| Formula | Symmetry | System | Theory | Result |
|---|---|---|---|---|
| ordered Ba$_{0.5}$Ca$_{0.5}$N$_{2}$ | C2, #5 | - | PET-MAD-S 1.6 (machine-learned potential) | volume 16 Å³ per atom |
| K2SnAs2 | Ibam | -0.8% uniaxial strain along [010] | PBEsol | hole mass (harmonic mean over directions) 1.213 m_e; energy relative to the unstrained cell 0.166 meV/atom; uniaxial stress, positive in tension -0.190 GPa |